Simulation summary

r²SCAN run on the (30-31)[1-210] symmetric tilt grain boundary in AlB2-type TiB2 finished: r_max of interstitial sites (site centre to nearest nucleus) = 1.74 Å
HSE06 on r2SCAN geometries run on P63mc 4H-SiC with 2.78% Bi occupancy of the C sublattice (1.3×10²¹ cm⁻³), uncharged dopants in a regular array, each on a hexagonal site next to 4 silicon atoms, r2SCAN lattice as before doping, 3m symmetry at the dopant, SOC ignored (remark: not checked against measurements; another form is close in energy, and other methods may prefer it; dopant states pin the Fermi level, so the carrier count is an estimate) finished: Fermi level relative to the conduction band minimum in the rigid-band model of the undoped host with the same number of electrons = 0.359 eV, electronic density of states at EF from the undoped band structure, rigidly filled with the same number of conduction electrons = 7.2e+21 per eV per cm³
B3LYP-D4/C-PCM with no outer waters run on aqueous species [Ir(NH3)3(H2O)3]^4+, geometry: octahedral, multiplicity: 2 finished: maximum harmonic vibrational wavenumber = 3741 cm^-1
RPBE ΔSCF on r2SCAN+rVV10 geometries run on (2×2)-O/Ru(0001) (0.25 ML, hcp hollow), S atom (in C6H5S; bonded to C, and to 2 Ru of the surface) of reacted PhSH (split into C6H5S (on O and Ru) and H (on Ru)), θ = 0.99 nm⁻² (remark: its lab check passed, but had no case like this; other products may be lower) finished: S 2p3/2 BE (vs. EF, one-point calibration to experiment) = 162.23 eV
r²SCAN run on Al3Ti in I4/mmm, D022 structure (remark: not checked against measurements) finished: ballistic conductance per cross-sectional area of the bulk crystal for [001] transport at 300 K = 0.500 ×10¹⁵ S/m²
HSE06 on r2SCAN geometries run on a-InGaZnO4 model prepared by cooling at 3 K/ps, In atom (bonded to 6 O; 3.15 Å from the defect) at interstitial H (charge -1; as H on metal; nearest metals In at 1.8 Å, Zn at 1.9 Å, Zn at 2.1 Å, Zn at 2.3 Å and In at 3.2 Å) (remark: such values missed their lab check, which had only other elements; a learned potential made the glass; usually not the lowest form at this charge; includes a lasting rearrangement of the glass) finished: C_Q (e²qQ/h) of ¹¹⁵In = -178 MHz
TASK run on interstitial H near the interface of HfO2 on In-terminated InP(001), 0.1 Å into the amorphous HfO2 from interface 2, the lower cation-terminated (001) face of InP against HfO2, bonded to 1 O at charge +1, bonded to 1 O at charge -1 (remark: one site in one model; includes a wider rearrangement of the stack; the H stays a proton, with its electrons on the stack's own atoms; the same calculation in HSE06 missed its lab check) finished: thermodynamic charge-state transition energy (+1/-1) from the valence band top of InP = 1.37 eV
RPBE//rev-vdW-DF2 run on adsorbed CH3I on the Si-terminated (011) facet of PtSi (axes chosen so that b < a < c) (remark: the same calculation in rev-vdW-DF2 missed its lab check) finished: adsorption energy ΔE_ads (exothermic negative) = 0.02 eV, formation energy (gas-phase references: CH4, HI, H2) = 0.75 eV
ωB97M-V//ωB97X-D3(BJ) run on the gas-phase dissociation SiCl2(NMe3)⁻ (in loosely held pieces) → SiCl2⁻ + NMe3 (remark: not checked against measurements) finished: 0 K dissociation energy = 0.14 eV
r²SCAN run on In-Ga-Zn oxide (amorphous, 2:1:2 metal atomic ratio), In atom (bonded to 5 O; 3.67 Å from the defect) at an O vacancy (charge +2; the missing O was bonded to 1 In, 1 Ga and 1 Zn; nearest metals Zn at 2.3 Å, Ga at 2.7 Å, In at 3.0 Å, In at 3.1 Å and Ga at 3.4 Å) (remark: not checked against measurements; a learned potential made the glass; without the cell's charged background, about 0.2 eV higher per unit of positive charge; with the core hole its sign may differ) finished: initial-state In 1s core-level shift (CLS) from the mean In binding energy in the defect-free film = -0.09 eV, In 1s binding energy shift in the initial-state approximation, relative to the same atom without the defect = 0.01 eV
r2SCAN+rVV10 run on substrate-free Hf0.5Zr0.5O2 film 5 cation layers thick, cut parallel to the (101) plane of the non-polar Pbcn crystal, indexed with a = 4.9 Å, b = 5.7 Å, c = 5.2 Å, alternating Hf/Zr layers, no adsorbates (remark: not checked against measurements; it may have no barrier to the lower form; only metastable) finished: surface energy σ (mean of both faces) = 1.86 J/m^2, total energy relative to the bulk m-phase (P21/c) = 1082.1 meV per cation, excess energy over the most stable geometry identified for the same slab = 12 meV per cation, absolute electrostatic potential energy difference between the vacuum regions on either side of the slab = 0.37 eV
r2SCAN+rVV10 run on N2H4 adsorbed on hydroxylated α-Al2O3(0001), with 15.3 bridging OH per nm², coverage 0.73 per nm², intact finished: adsorbate net charge from Bader analysis = 0.04 e, ΔE_vac on adsorption = -0.52 eV